Calculated properties

Formula & Symmetry & Functional & Result \\
\hline
TaVP$_{4}$ & Cm & r2SCAN & worst-axis ρ$_{0λ}$ 357 ×10⁻¹⁶ Ω m² \\
V$_{2}$CS$_{2}$ & R$\bar{3}$m & r²SCAN+rVV10 & ε$_{1}$ at 633 nm 14; absorptive part ε$_{2}$ of the complex permittivity for 633 nm light 18 \\
Fr$_{2}$LiMoI$_{6}$ & Fm$\bar{3}$m & r²SCAN+SOC & magnetic anisotropy constant K -0.036 MJ/m³; magneto-crystalline anisotropy energy E$_{MCA}$ -0.089 meV per magnetic atom \\
VMoB$_{2}$ & Amm2 & r2SCAN & average Bader volume of V 8.7 Å³; average Bader volume of Mo 12.9 Å³; average Bader volume of B 8.5 Å³ \\
ZrMoFe$_{4}$ & F$\bar{4}$3m & r2SCAN & average Bader volume of Zr 13.2 Å³; average Bader volume of Mo 18.0 Å³; average Bader volume of Fe 13.2 Å³ \\
Rb$_{4}$PtO$_{4}$ & I4/m & r2SCAN & local magnetic moment on Pt 0.65 μ_B; local magnetic moment on O 0.26 μ_B \\
Fe$_{6}$Ni$_{5}$Pd & Cmmm & r2SCAN & average Bader volume of Fe 10.8 Å³; average Bader volume of Ni 11.8 Å³; average Bader volume of Pd 15.7 Å³ \\
LiU$_{2}$O$_{6}$ & Pnn2 & r²SCAN+U & electron density-of-states effective mass 35 m_0; conduction band effective density of states N$_{c}$ at 300 K 5.2e+21 cm^-3; energy separation to the next conduction band of the same spin 0.00 eV; separation between the spin-up and spin-down conduction band minima 0.02 eV; DOS effective mass m*$_{DOS}$ (holes) 25 m_0; effective density of states in the valence band at 300 K 3.2e+21 cm^-3 \\
K$_{3}$Tb$_{3}$HfS$_{8}$ & R$\bar{3}$m & r²SCAN+rVV10 & average volume per atom 26.5 Å³/atom \\
V$_{2}$B & Fddd & r2SCAN & Drude plasma energy ħΩ_p 3.11 eV; Fermi velocity v$_{F}$ (rms) 2.64 ×10⁵ m/s; ρ·λ 14.6 ×10⁻¹⁶ Ω m²; min. plasma freq. 1.71 eV; maximum plasma energy ħω_p 3.80 eV; best-axis ρλ 9.82 ×10⁻¹⁶ Ω m² \\
Ba$_{2}$MgRuO$_{6}$ & Fm$\bar{3}$m & r2SCAN & CIELAB lightness L* 61; color coordinate a* 6; b* coordinate in CIELAB colour space 2; C*$_{ab}$ 6 \\
Ca$_{3}$Cu$_{2}$Ge$_{2}$P$_{4}$ & P$\bar{3}$m1 & r²SCAN+rVV10 & C11 145 GPa; C12 48.2 GPa; C13 22.4 GPa; C33 74.6 GPa; C44 5.5 GPa; C14 -2.9 GPa \\